First-principles data

According to HSE06 on r2SCAN+rVV10 geometries, h-BN-like Al0.83Sc0.17N with 2.08% Lu substitution on the cation sublattice, layers constrained to be planar (relaxed lattice parameters and positions (zero stress), one Al39Sc8LuN48 SQS, no configurational averaging) (remark: this method missed its lab check) has a calculated band gap E_g (counting any defect levels) of 3.44 eV.
At the HSE06 on r2SCAN+rVV10 geometries level, lanthanum- and gadolinium-doped Pca2_1 HfO2 with the two dopants on 3.12% and 3.12% of the cation sites respectively and 1.56% of the O sites vacant for charge compensation (unstressed, one Hf30LaGdO63 SQS, +P to −P along the lowest unconstrained path located, 32 f.u. switched) (remark: 4f levels left out) shows a calculated band gap E_g (at the transition state) of 5.19 eV.
According to HSE06 on r2SCAN+rVV10 geometries, h-BN-like Ga0.75Sc0.25N with 12.5% B substitution on the cation sublattice, layers constrained to be planar (relaxed lattice parameters and positions (zero stress), one Ga30Sc12B6N48 SQS, no configurational averaging) (remark: this method missed its lab check) has a calculated band gap E_g (counting any defect levels) of 2.86 eV.
According to HSE06 on r2SCAN+rVV10 geometries, polar orthorhombic (Pca21) ZrO2 with Sc on 6.25% of the cation sites and F on 3.12% of the anion sites (stress-free, one quasi-random Zr30Sc2O62F2 cell, uniform polarization reversal through the tetragonal structure) has a calculated band gap E_g (at the transition state) of 5.80 eV.
According to HSE06 on r2SCAN+rVV10 geometries, perovskite SrTiO3:Ba (3 Ba_Sr per 4 f.u.) (lowest arrangement found, (110) film at +2% biaxial strain, space group Pm) (remark: not checked against measurements; for one orientation of the dopants) has a calculated band gap E_g of 3.90 eV.
According to HSE06 on r2SCAN+rVV10 geometries, orthorhombic (oIII, Pca2_1) Hf0.75Zr0.25O2 with 1.56% of its oxygen sites left vacant without charge compensation (relaxed lattice parameters and positions (zero stress), one Hf24Zr8O63 SQS, no configurational averaging) (remark: not checked against measurements) has a calculated band gap E_g (counting any defect levels) of 2.44 eV.
At the HSE06 on r2SCAN+rVV10 geometries level, a monolayer of PtS2 stacked on an identically oriented HfS2 monolayer in the AbC AbC arrangement (registry given bottom first, anions in caps, strained to a shared lattice constant a) (remark: not checked against measurements) shows a calculated band gap E_g of 1.71 eV.
According to r²SCAN, non-polar orthorhombic Hf0.5Zr0.5O2 (space group Pbcn) co-doped with 3.12 cat.% Sc and 3.12 cat.% Ta (relaxed lattice parameters and positions (zero stress), one Hf15Zr15ScTaO64 SQS, no configurational averaging) (remark: not checked against measurements) has a calculated band gap E_g (counting any defect levels) of 4.74 eV.